## LaPS4 [I41/acd]
HSE06 results
calculated least direct gap: 3.56 eV
calculated band gap with spin-orbit coupling: 3.53 eV

## NaLi2CuF6 [R3]
HSE06 results
calculated least direct gap: 4.44 eV

## PbSnV2O8 [C2/m]
HSE06 results
calculated least direct gap: 4.30 eV
calculated band gap with spin-orbit coupling: 4.18 eV
calculated least direct gap with spin-orbit coupling: 4.26 eV

## Li2CrHfS4 [P2/m]
HSE06 results
calculated least direct gap: 0.54 eV

## C11H9CeN2O7 [P-1]
HSE06 results
calculated least direct gap: 3.25 eV

## NaFeAs2O7 [C2]
HSE06 results
calculated least direct gap: 4.23 eV

## C15H7N3S2 [P21/m]
HSE06 results
calculated least direct gap: 2.45 eV
calculated band gap with spin-orbit coupling: 2.44 eV

## CaAg2(SeO3)2 [C2/m]
HSE06 results
calculated least direct gap: 3.71 eV
calculated band gap with spin-orbit coupling: 3.58 eV

## ZnInAlS4 [I-4]
HSE06 results
calculated least direct gap: 3.29 eV
calculated band gap with spin-orbit coupling: 3.27 eV

## Ba5Fe3F19 [I4/m]
HSE06 results
calculated least direct gap: 4.71 eV

## CaNb4Se8 [C2/m]
HSE06 results
calculated least direct gap: 0.16 eV

## C20H20N2O8Zn [P-1]
r2SCAN+rVV10 results
calculated least direct gap: 1.82 eV